r2SCAN+rVV10 predicts that P42/nmc-phase ZrO2 whose cation sites are 3.12% V and whose anion sites are 1.56% N (0 GPa, Zr31VO63N quasirandom supercell, single configuration) (remark: this method missed its lab check) has a direction-averaged clamped-strain static permittivity of 45.8, a smallest principal component of the clamped static dielectric tensor of 19.1, a second-largest principal static permittivity at constant strain of 58.4 and a maximum principal static dielectric constant, strain-clamped of 59.9.
DFT (LDA) predicts that W-doped anatase TiO2 (2 W on Ti sites and 1 Ti vacancy per 16 formula units) (lowest-energy configuration found, relaxed to zero stress, space group C2, parent anatase axes with a ≤ b, single domain at 0 K and constant strain) (remark: the same calculation in r2SCAN+rVV10 missed its lab check) has an average total (electronic + ionic) dielectric constant of 42.7, an ε_s along a of 52.5, a b-axis static k value of 52.5 and a static permittivity parallel to the c axis of 23.3.
r2SCAN+rVV10 with PBEsol's Born charges and ε∞ predicts that a (111) superlattice of rock-salt MgO and ZnO (2 and 2 cation planes in turn, stress-free, space group R-3m, pseudocubic axes a ≤ b ≤ c, single domain at 0 K and fixed strain) (remark: not checked against measurements; r2SCAN+rVV10 misses the rise in permittivity seen in real (Be,Mg)O films) has an average total (electronic + ionic) dielectric constant of 14.8, an out-of-plane ε_s of 13.4, an ε_s along a of 14.8, a b-axis static k value of 14.8 and a static permittivity parallel to the c axis of 14.8.
DFT-r2SCAN gives tetragonal-phase Hf0.5Zr0.5O2 (P42/nmc) with substitutional nitrogen on 3.12% of the anion sublattice and 1.56% of oxygen sites left empty as compensating vacancies (in-plane cell vectors of the polar phase's (111) plane scaled by 0% biaxial strain, own orientation of lowest energy, one special quasi-random Hf16Zr16O61N2 cell) (remark: the same calculation in r2SCAN+rVV10 missed its lab check; the tetragonal cell is distorted, and is tetragonal only on average; linear only in small fields) a direction-averaged clamped-strain static permittivity of 51.4, a static ε_zz at fixed strain, z along the film normal and the fourfold axis at about 55° to z of 43.4, a smallest principal component of the clamped static dielectric tensor of 19.9, a second-largest principal static permittivity at constant strain of 45.5 and a maximum principal static dielectric constant, strain-clamped of 89.0.